Computed values

r2SCAN predicts that tetragonal Mn₂Co₂RhPtAl₂ (space group P4̄m2) has a bulk resistivity times mean free path along the axis where the product is largest of 17.7 ×10⁻¹⁶ Ω m² and a degree of spin polarization of the current of 80 %.
r2SCAN predicts that Zr4GaGe (space group I422) has a bulk resistivity times mean free path along the axis where the product is largest of 16.3 ×10⁻¹⁶ Ω m².
r2SCAN predicts that tetragonal ScMnAu₄ (space group P4/mmm) has a bulk resistivity times mean free path along the axis where the product is largest of 21.0 ×10⁻¹⁶ Ω m².
r2SCAN predicts that hexagonal CaIr₂In₉ (space group P6/mmm) has a bulk resistivity times mean free path along the axis where the product is largest of 33.3 ×10⁻¹⁶ Ω m².
r2SCAN gives hexagonal Ti₆RhBi₂ (space group P6̄2m) a bulk resistivity times mean free path along the axis where the product is largest of 72.9 ×10⁻¹⁶ Ω m².
r2SCAN predicts that Mn2VGa (space group P4/mmm) has a bulk resistivity times mean free path along the axis where the product is largest of 21.7 ×10⁻¹⁶ Ω m² and a degree of spin polarization of the current of 91 %.
r2SCAN predicts that tetragonal Sc₂MgIr (space group P4/mmm) has a bulk resistivity times mean free path along the axis where the product is largest of 22.7 ×10⁻¹⁶ Ω m².
r2SCAN+rVV10 predicts that Cs4IrH6 (space group R-3c) has a bulk resistivity times mean free path along the axis where the product is largest of 58.5 ×10⁻¹⁶ Ω m².
r2SCAN predicts that PdAl2 (space group I4/mmm) has a bulk resistivity times mean free path along the axis where the product is largest of 33.2 ×10⁻¹⁶ Ω m².
r2SCAN predicts that monoclinic Rh₂SnTe (space group P2₁/c) has a bulk resistivity times mean free path along the axis where the product is largest of 37.1 ×10⁻¹⁶ Ω m².
r2SCAN predicts that orthorhombic Pr₄Mg₅Ge₆ (space group Cmc2₁) has a bulk resistivity times mean free path along the axis where the product is largest of 281 ×10⁻¹⁶ Ω m².
r2SCAN gives tetragonal RhAu₂Zn (space group P4/mmm) a bulk resistivity times mean free path along the axis where the product is largest of 10.3 ×10⁻¹⁶ Ω m².
r2SCAN predicts that orthorhombic Mg₂CuAu₅ (space group Pbam) has a bulk resistivity times mean free path along the axis where the product is largest of 11.1 ×10⁻¹⁶ Ω m².
r2SCAN predicts that hexagonal Ca₃NiIn₃Si₂ (space group P6̄2m) has a bulk resistivity times mean free path along the axis where the product is largest of 32.3 ×10⁻¹⁶ Ω m².
r2SCAN predicts that AgMgSn2Se4 (space group P2/m) has a bulk resistivity times mean free path along the axis where the product is largest of 46.9 ×10⁻¹⁶ Ω m².
r2SCAN gives orthorhombic Pd₈AuGa₂ (space group Immm) a bulk resistivity times mean free path along the axis where the product is largest of 18.7 ×10⁻¹⁶ Ω m².
r2SCAN predicts that orthorhombic AgAu₃Si (space group Amm2) has a bulk resistivity times mean free path along the axis where the product is largest of 30.1 ×10⁻¹⁶ Ω m².
r2SCAN predicts that orthorhombic PtAuZn₂ (space group Pmmm) has a bulk resistivity times mean free path along the axis where the product is largest of 14.6 ×10⁻¹⁶ Ω m².
r2SCAN predicts that TaV2B6 (space group P6/mmm) has a bulk resistivity times mean free path along the axis where the product is largest of 8.97 ×10⁻¹⁶ Ω m².
r2SCAN predicts that triclinic Nb₁₃In₂ (space group P1̄) has a bulk resistivity times mean free path along the axis where the product is largest of 20.9 ×10⁻¹⁶ Ω m².
r2SCAN predicts that FeRu4Ga3 (space group I4/mmm) has a bulk resistivity times mean free path along the axis where the product is largest of 15.1 ×10⁻¹⁶ Ω m².
r2SCAN predicts that NiAs-type NiPo has a bulk resistivity times mean free path along the axis where the product is largest of 10.2 ×10⁻¹⁶ Ω m².
r2SCAN predicts that TaCoRuPt (space group Pmmm) has a bulk resistivity times mean free path along the axis where the product is largest of 24.5 ×10⁻¹⁶ Ω m².
r2SCAN gives Pd2Au4Bi3 (space group C2/m) a bulk resistivity times mean free path along the axis where the product is largest of 15.7 ×10⁻¹⁶ Ω m².
r2SCAN gives tetragonal Ru₂TiGa (space group P4/mmm) a bulk resistivity times mean free path along the axis where the product is largest of 12.2 ×10⁻¹⁶ Ω m².
r2SCAN gives Hf2InN (space group R-3m) a bulk resistivity times mean free path along the axis where the product is largest of 17.1 ×10⁻¹⁶ Ω m².
r2SCAN predicts that tetragonal CaZrRh₂ (space group P4/mmm) has a bulk resistivity times mean free path along the axis where the product is largest of 22.9 ×10⁻¹⁶ Ω m².
r2SCAN+rVV10 gives tetragonal Sr₂Sc₂Bi₂P (space group I4/mmm) a bulk resistivity times mean free path along the axis where the product is largest of 121 ×10⁻¹⁶ Ω m².
r2SCAN gives orthorhombic Cu₈Au₄In (space group Pmm2) a bulk resistivity times mean free path along the axis where the product is largest of 15.1 ×10⁻¹⁶ Ω m².
r2SCAN predicts that Zr6RuN (space group P-1) has a bulk resistivity times mean free path along the axis where the product is largest of 27.8 ×10⁻¹⁶ Ω m².
r2SCAN gives orthorhombic V₂IrPd₅ (space group Amm2) a bulk resistivity times mean free path along the axis where the product is largest of 24.5 ×10⁻¹⁶ Ω m².
r2SCAN gives orthorhombic Sr₂Cu₄Al₅ (space group Fmmm) a bulk resistivity times mean free path along the axis where the product is largest of 17.4 ×10⁻¹⁶ Ω m².